Computed values

At the rev-vdW-DF2 level, H2O* → OH* + H* on Mo(110) precovered with 15.2 O/nm² (surface cell area 1.12 nm²) (remark: this method missed its lab check on clean surfaces' barriers; the barrier may be too high, as the path starts above the reactants' lowest state; the surface itself rearranges; the layer rearranges into a higher form than its reference, and a lower one may exist) shows a transition-state energy referenced to the vapor-phase reactant of 3.16 eV and a change in apparent activation energy relative to the clean surface, both measured from the gas phase of 3.47 eV.

According to r2SCAN+rVV10//rev-vdW-DF2, the reaction CuCl* → Cu* + Cl* on Al-terminated θ-CuAl2(001) precovered with 6.8 CH3 per nm² (surface cell area 1.46 nm²) (remark: the same calculation in rev-vdW-DF2 missed its lab check on clean surfaces' barriers; the saddle has no imaginary mode on a rigid slab; the surface itself rearranges; the layer rearranges into a higher form than its reference, and a lower one may exist) has a transition-state energy referenced to the vapor-phase reactant of -2.78 eV.

At the RPBE//rev-vdW-DF2 level, the dissociation of adsorbed H2O into adsorbed OH and H on O-covered, Si-terminated tetragonal MoSi2(112) (7.3 O nm⁻²) (surface cell area 1.24 nm²) (remark: the layer has a lower arrangement that the search missed; the barrier may be too high, as the path starts above the reactants' lowest state; the surface itself rearranges; counts from the reactant's rearranged layer; the top may be too high, as its layer is in a higher form than the reactant's; may include a further rebuilding of the surface; any barrier to entering the layer is left out) shows a transition-state energy referenced to the vapor-phase reactant of 0.54 eV.

According to rev-vdW-DF2, the reaction Al(dmap)Cl2* → Al(dmap)Cl* + Cl* on Al/Ni-terminated NiAl(110) (dmap: 1-dimethylamino-2-propoxide) (remark: this method missed its lab check; the saddle has no imaginary mode on a rigid slab; the top lies below the separated reactants or products) has a transition-state energy referenced to the vapor-phase reactant of -1.70 eV.

At the r2SCAN+rVV10//rev-vdW-DF2 level, the reaction Al(C2H5)2(acac)* → Al(C2H5)(acac)* + C2H5* on Al/Ir-terminated IrAl(110) (acac: acetylacetonate) (remark: the same calculation in rev-vdW-DF2 missed its lab check) shows a transition-state energy referenced to the vapor-phase reactant of -2.12 eV.

According to RPBE//rev-vdW-DF2, the reaction Ru(EtCp)(dmpd)* → Ru(EtCp)* + dmpd* on Ru(0001) precovered with 10.1 H per nm² (1.59 nm² cell, dmpd: 2,4-dimethylpentadienyl) (remark: the search may have missed a lower arrangement of the layer; any barrier to entering the layer is left out; only an estimate, as no saddle converged; further bonds break past the saddle) has a transition-state energy referenced to the vapor-phase reactant of 1.78 eV.

At the RPBE//rev-vdW-DF2 level, SiCl2* dissociation to SiCl* + Cl* on the Ti5Si3(0001) surface exposing both Si and Ti (remark: its magnetic state may differ from rev-vdW-DF2's; the program warned about an electronic state; the barrier may be too low, as DFT didn't follow the whole path; the saddle is mainly another motion than the bond's breaking) shows a transition-state energy referenced to the vapor-phase reactant of -2.13 eV.

At the optB88-vdW//rev-vdW-DF2 level, SiH3CH2CHCH2* -> SiH2CH2CHCH2* + H* on IrSi(011) with Si termination, in the b < a < c setting (remark: the same calculation in rev-vdW-DF2 missed its lab check; it probably has a faster way to split) shows a transition-state energy referenced to the vapor-phase reactant of -0.79 eV.